## Ca5In2 (space group C2/c)
r2SCAN meta-GGA results
b: 16.10 Å
c: 7.244 Å

## Sc$_3$Ru$_2$In$_3$ intermetallic (space group #157), neutral point defect In$_\text{Sc}$, 24-atom supercell
GGA-PBEsol results
DOS within ~0.4 eV of E$_F$: 0.678 states/eV per atom

## TaWV2S8 (space group P-6m2), neutral S-on-V antisite, 36-atom cell
rVV10 results
DOS within ~0.4 eV of E$_F$: 0.400 states/eV per atom
spin polarisation in the vicinity of the Fermi level: -5.79 %
total magnetic moment per cell: 4.352 Bohr magnetons
largest atomic spin magnetic moment: 0.820 Bohr magnetons

## Zr3Pt2AuAl3 (space group P31m), Pd substituting for Pt, 1 in 6
MACE-MPA-0 (machine-learned potential) results
remark: doubtful: it relaxed to a cell whose proportions differ from the given one's by over 8%
ΔE$_{sub}$: 0.86 eV

## CoNiAl$_6$ intermetallic (space group #160), neutral point defect Vac$_\text{Al}$ (site 1 of 6), 32-atom supercell
GGA-PBEsol results
DOS within ~0.4 eV of E$_F$: 0.680 states/eV per atom
spin polarisation in the vicinity of the Fermi level: -29.52 %
total magnetic moment per cell: 5.53 Bohr magnetons
largest atomic spin magnetic moment: 1.248 Bohr magnetons

## Ag$_3$Sn intermetallic (space group #194), (0001) facet, 9.5 Å slab
MACE-MPA-0 (machine-learned potential) results
surface energy γ: 0.57 J m-2

## LaPbO2Cl (space group P21/m), (001) surface, 15.8 Å film
SCAN results
CBM depth below vacuum: 2.09 eV

## MgZrPd$_2$ intermetallic (space group #225), (110) facet, 6.9 Å slab
HSE06 hybrid DFT results
calculated bandgap: 0.00 eV